Computed values

beta-Si3N4 in No. 176, C(Si)-H(i) pair, N↑ − N↓ equivalent to 0 μB at q = +1 and 1 μB at q = 0
functional: r²SCAN + one-dimensional multiphonon theory with HSE06 coupling
remark: one charge is never the lowest (negative U); one vibration describes it poorly; such values missed their lab check badly, and real capture can be far faster
direct non-radiative multiphonon capture cross-section for holes at 300 K, defect initially in charge state 0: 2.4e-18 cm²

wurtzite GaN in No. 186, Co(Ga), N↑ − N↓ equivalent to 5 μB at q = +1 and 4 μB at q = 0
functional: r²SCAN + one-dimensional multiphonon theory with HSE06 coupling
remark: such values missed their lab check badly, and real capture can be far faster
direct non-radiative multiphonon capture cross-section for holes at 300 K, defect initially in charge state 0: 1.6e-17 cm²

monoclinic HfO2 in P21/c, Sr on Hf's site, net spin 2 μB at charge +2 and 1 μB at charge +1, in a metastable form at charge +2
functional: HSE06 + one-dimensional multiphonon theory
remark: the host also self-traps holes; from an extrapolated curve; such values missed their lab check badly, and real capture can be far faster
direct non-radiative multiphonon capture cross-section for holes at 300 K, defect initially in charge state +1: 1.4e-19 cm²
direct non-radiative multiphonon capture cross-section for holes at 150 K, defect initially in charge state +1: 3.2e-22 cm²
direct non-radiative multiphonon capture cross-section for holes at 450 K, defect initially in charge state +1: 2.1e-18 cm²
hole trapping coefficient at 300 K via direct multiphonon emission, trap charge state +1 prior to capture: 9.3e-13 cm³/s
thermal activation energy of σ_p near 300 K, hole capture by the defect in charge state +1: 0.20 eV

4H-SiC in No. 186, Pd(Si), at the h site of Si, total magnetic moment 0 μ_B for q = +2 and 1 μ_B for q = +1
functional: DD-r²SCAN + one-dimensional multiphonon theory with HSE06 coupling
remark: other routes probably dominate; such values missed their lab check badly, and real capture can be far faster
direct non-radiative multiphonon capture cross-section for holes at 300 K, defect initially in charge state +1: 9.7e-21 cm²

diamond cubic Si in Fd-3m, Au on Si's site next to interstitial F, net spin 2 μB at charge 0 and 1 μB at charge -1
functional: DD-r²SCAN + one-dimensional multiphonon theory with HSE06 coupling
remark: it has rearranged away from the named sites; the spin is unsure; one vibration describes it poorly; such values missed their lab check badly, and real capture can be far faster
σ_n (direct multiphonon, 300 K, q = 0): 3.6e-15 cm²

InGaZnO4 in P2/m, Fe on Ga's site, with its cations ordered, net spin 4 μB at charge +1 and 5 μB at charge 0
functional: r²SCAN + one-dimensional multiphonon theory with HSE06 coupling
remark: from an extrapolated curve; other routes probably dominate; such values missed their lab check badly, and real capture can be far faster
direct non-radiative multiphonon capture cross-section for holes at 300 K, defect initially in charge state 0: 1.1e-17 cm²